Calculated properties

MgPtSn [F-43m] by r²SCAN -> density 8.99 g/cm³, energy above competing phases -34 meV/atom, cohesive energy 4.28 eV/atom, states at Fermi level 0.41 per eV per atom
orthorhombic CaPdBi [Pnma, No. 62], (201) surface by r²SCAN -> work function 3.43 eV
orthorhombic Si$_{2}$Te [Pmmn, No. 59] by r2SCAN+rVV10 -> density 4.05 g/cm³, energy above competing phases 129 meV/atom, cohesive energy 3.97 eV/atom, states at Fermi level 0.12 per eV per atom
triclinic Li$_{4}$P$_{2}$O$_{7}$ [P$\bar{1}$, No. 2] by HSE06 -> computed band gap 7.69 eV
rhombohedral FeCo$_{3}$Ge [R3m, No. 160], (11$\bar{2}$0) surface by r²SCAN -> surface energy 1.93 J/m²
Zr2Se3S3 [Pm] by r2SCAN+rVV10 -> volume 22.9 Å³ per atom
rhombohedral Co$_{3}$Ni$_{2}$ [R$\bar{3}$m, No. 166] by r²SCAN -> lead of parallel spins with both orders on one structure 18.8 meV per magnetic atom, change of the lead of parallel spins for each 1% more volume 0.04 meV per magnetic atom, size of the moments with parallel spins over that in the opposed order 1.03, excess volume of parallel spins over the opposed order 0.03 %
monoclinic Fe$_{2}$P$_{3}$O$_{10}$ [P2$_{1}$/m, No. 11] by r2SCAN+U -> largest atomic moment 3.76 μB, magnetisation 0.00 T, lead of parallel spins over the best other order -6 meV per magnetic atom
orthorhombic LaCoAl$_{4}$ [Pmma, No. 51] by r2SCAN+DMFT at 600 K with a fixed double counting, paramagnetic -> paramagnet's gap by DMFT 0.0 eV, mass enhancement by DMFT 1.07, largest instantaneous local moment along one axis by DMFT 1.29 μB, paramagnet's largest lasting local moment along one axis by DMFT 0.05 μB
hexagonal CsCrF$_{4}$ [P$\bar{6}$2m, No. 189] by r2SCAN+U -> magnetic moment 0.00 μB per atom
pyrochlore Lu$_{2}$Mn$_{2}$O$_{7}$ by r2SCAN+U -> energy to give off O2 2.81 eV per molecule, mass that the first step gives off as O2 2.8 %
monoclinic Zn$_{4}$MnSe$_{5}$ [Cm, No. 8] by r²SCAN -> formation energy -0.86 eV per atom
MgMoO3 [Pnma] by r2SCAN+U -> formation energy -2.37 eV per atom
tetragonal Ba$_{4}$OF$_{6}$ [P4$_{2}$/nmc, No. 137] by diffusion Monte Carlo on cohesion (with LDA's fixed nodes) -> cohesive energy by diffusion Monte Carlo 5.28 eV per atom
chalcopyrite CuGaS$_{2}$ [I$\bar{4}$2d, No. 122] by HSE06 -> computed band gap 2.15 eV; vs experiment: band gap = 2.5 eV (chalcopyrite, 298 K, direct)
tetragonal PdCrTiO$_{6}$ [P4$_{2}$nm, No. 102] by HSE06 -> computed least direct gap 1.95 eV, computed band gap with spin-orbit coupling 1.94 eV